First-principles data

amorphous In-Ga-Zn-O (In:Ga:Zn = 3:1:1), In atom (bonded to 5 O; 3.32 Å from the defect) at interstitial H (charge +1; as a hydroxyl; nearest metals In at 2.6 Å, Ga at 2.7 Å, In at 2.7 Å, In at 2.9 Å and In at 3.0 Å) by DFT-r2SCAN (remark: such values missed their lab check, which had only other elements; a learned potential made the glass) → ¹¹⁵In quadrupolar coupling constant C_Q 161 MHz, ηQ 0.40